DFT results

Calculations on CsMn$_{2}$P$_{2}$ in I4/mmm, #139 (antiferromagnetic order between adjacent (001) planes) with DFT (LDA) yield a net moment of 0.00 μB per atom.
With DFT-PBEsol, we obtain for VWO$_{5}$ in I4mm, #107 (lattice fixed to that of HfWO$_{5}$) a net moment of 0.13 μB per atom.